B2GP-PLYP-D3(BJ)//ωB97X-D3(BJ) run on ionizing electron–GeCl2(PH3) collision producing GeCl2 + PH3⁺ + 2e in the gas phase (remark: not checked against measurements) finished: thermodynamic threshold energy at 0 K = 10.13 eV
rev-vdW-DF2 on r²SCAN+rVV10 geometries run on phosphorus-doped oxide (PSG) with 1 P per 8 Si (Si32P4O74 cell), reaction Si-O + HF → Si-F + H-O of one molecule with one Si-O bond, mean over 3 typical bonds (remark: barely checked against measurements; the glass is a bond-switching model; probably about 0.2 eV too low, to judge by coupled cluster on molecules; at some sites a higher saddle may lie on the way) finished: energy of the activated complex relative to the free gas and the bare glass = 1.15 eV, E_TS − E(lowest state of the molecule beside the bond) = 1.59 eV
transition-state theory on r²SCAN+rVV10 run on amorphous Si3N4 with 4.3 NH2 and 4.3 NH per 100 Å² of surface, reaction [C5H9O2]* + Mo(CO)6 → [C5H9O2]Mo(CO)5* + CO at a full inhibitor layer of pivalic acid (bound by tBuCOOH + NH2* → C5H9O2* + NH3; 3.4 per nm²), 1.16 nm² cell, gas at 10 Pa (remark: not checked against measurements; from a constrained structure, not a true saddle; its edge-sharing tetrahedra may be unusually reactive; one patch of a glass that a learned potential made; the slab has a lower form; with estimated vibrations) finished: log10(net TOF / s⁻¹) at 150 °C, without competing reactions = -17.2, log10(net TOF / s⁻¹) at 250 °C, without competing reactions = -13.9, log10(net TOF / s⁻¹) at 350 °C, without competing reactions = -11.7
transition-state theory on r²SCAN+rVV10 run on low-k organosilicate glass (SiCOH) with a 1:3 CH3:Si ratio (Si30C10O55H30 supercell), one He atom, at one cell's bottleneck, in a ring of 11 Si and 11 O atoms, centred 1.78 Å from the nearest atom of the undisturbed glass, closest contact He to H 2.09 Å (remark: not checked against measurements; the glass is a bond-switching model; uncertain by an order of magnitude or more; a real film may be far more permeable) finished: log_10 of the 25 °C dilute-gas permeability through that cell, expressed in mol s⁻¹ m⁻¹ Pa⁻¹ = -17.0, log_10 of the 200 °C dilute-gas permeability through that cell, expressed in mol s⁻¹ m⁻¹ Pa⁻¹ = -15.5, log_10 of the 400 °C dilute-gas permeability through that cell, expressed in mol s⁻¹ m⁻¹ Pa⁻¹ = -14.7
PBEsol at r²SCAN's lattice run on zircon-type hafnium orthosilicate, H_i-Al_Si complex, charge 0, C1 symmetry, local vibrational mode: the 2nd highest of 4, a bend or wag of H across its bond to O (remark: may lie within the host's longitudinal optical band) finished: ω_harm = 1135 1/cm
r²SCAN ΔSCF on r²SCAN+rVV10 geometries run on clean Ru(0001), N atom (bonded to 3 Ru of the surface) of adsorbed atomic N, coverage 0.99 per nm² finished: N 1s binding energy (referenced to the Fermi level, calibrated to one measured line) = 396.99 eV
DFT (r2SCAN) run on La3Pt4Zn4 (space group #71), r2SCAN structure, axes a < b < c finished: (ρ₀λ)_a, constant mean free path = 13.2 ×10⁻¹⁶ Ω m², b-axis ρ₀λ figure of merit in the constant-mean-free-path approximation = 18.4 ×10⁻¹⁶ Ω m², resistivity–mean free path product for transport along c, constant-λ approximation = 27.8 ×10⁻¹⁶ Ω m², ratio λ/⟨σ⟩ of mean free path to direction-averaged conductivity (constant λ) = 18.0 ×10⁻¹⁶ Ω m²
harmonic transition-state theory on RPBE//rev-vdW-DF2 run on reaction SiCl2CH3* → SiClCH3* + Cl* on Si-terminated ZrSi2(021) (axes c < a < b) (remark: the barrier may be too low, as DFT didn't follow the whole path) finished: log₁₀ of the forward rate constant k_f (s⁻¹) at 200 °C = 6.4, log₁₀ of the forward rate constant k_f (s⁻¹) at 300 °C = 7.5, log₁₀ of the forward rate constant k_f (s⁻¹) at 400 °C = 8.3, common logarithm of the rate constant of the back reaction in s⁻¹ per site, at 300 °C and unit coverages = 3.0
CCSD(T)//ωB97X-D3(BJ) run on reaction SeCl4(g) + e⁻ → SeCl3⁻(g) + Cl(g) (remark: not checked against measurements) finished: thermodynamic threshold energy at 0 K = -2.14 eV
hybrid DFT (HSE06) run on monoclinic hafnium dioxide (space group #14), B_i, in its lowest form at each charge (remark: not checked against measurements) finished: lowest principal value of the force dipole tensor at defect charge q = +1, Fermi level at the top of the valence band (positive when it dilates the crystal) = 1.6 eV, intermediate principal component of the defect elastic dipole in charge state +1, Fermi energy at the valence-band maximum, positive for a defect that expands the host = 8.2 eV, P_max(q = +1, E_F = E_VBM), largest eigenvalue of the elastic dipole tensor (positive = expansion) = 9.5 eV
RPBE run on P substituting for Co at the Σ11 (113)[1-10] symmetric tilt grain boundary in fluorite CoSi2, one solute atom per 0.94 nm² (remark: not checked against measurements; the solute relaxes over 1 Å off that site) finished: E_seg at the most stable segregation site, relative to a substitutional site in bulk CoSi2 (negative if bound) = -0.38 eV
DD-PBE0 on HSE06 geometries run on silicon-I, Ga_Si-Al_Si complex, charge -1, spin 1/2, about C3v symmetry, nucleus: Al with 3 Si at 2.41 Å and 1 Ga at 2.60 Å, part of the defect, 2.6 Å from the atom with the most spin (remark: the isotropic part lacks core polarization) finished: ²⁷Al isotropic hyperfine coupling constant = 48.0 MHz, ²⁷Al anisotropic hyperfine constant b (A∥ = a + 2b) = 28.3 MHz
rev-vdW-DF2 run on substitutional defect Ge_Se in an unsupported 2H-WSe2 sheet one monolayer thick (remark: a lower bound, as the guest's own compounds aren't counted; not checked against measurements) finished: E_form of the neutral defect, W-rich, Ge reference: diamond-structure bulk = 2.30 eV, E_form of the neutral defect, Se-rich, Ge reference: diamond-structure bulk = 3.04 eV
ωB97M-V/SMD//B3LYP-D4 run on Si-H scission by HF (aq., Si(GeH3)(SiH3)2-H cluster for SiGe), 3 further explicit waters, etchant at 1 mol/L, associative path (remark: this method missed its lab check) finished: in vacuo electronic energy contribution to the free energy of activation at 25 °C = 83.0 kJ/mol, contribution of implicit solvation to the free energy of activation at 25 °C = -35.9 kJ/mol, zero-point vibrational energy (ZPVE) contribution to the Gibbs energy of activation at 25 °C = -5.9 kJ/mol, finite-temperature enthalpy correction to the Gibbs free energy barrier (without ZPVE) at 25 °C = 2.4 kJ/mol, −TΔS‡ at 25 °C = 46.5 kJ/mol
r²SCAN+rVV10 on rescaled r²SCAN geometries run on IrAl (space group #221), fluorine trapped by the iridium vacancy, F next to 6 Al (remark: not checked against measurements; the real crystal is probably full of vacancies, unlike this ideal one) finished: binding energy of interstitial fluorine to the vacancy excluding ZPE (positive for attraction) = 3.55 eV, energy released when the vacancy captures an interstitial F atom (positive if exothermic, with r²SCAN zero-point correction) = 3.59 eV
transition-state theory on ωB97M(2)//PBE0-D3(BJ) run on gas-phase reaction Si(NHMe)(OMe)3 → SiH(OMe)3 + HN=CH2 (remark: not checked against measurements) finished: log10 k∞ (s⁻¹) at 200 °C = -25.1, log10 k∞ (s⁻¹) at 300 °C = -18.6, log10 k∞ (s⁻¹) at 400 °C = -13.9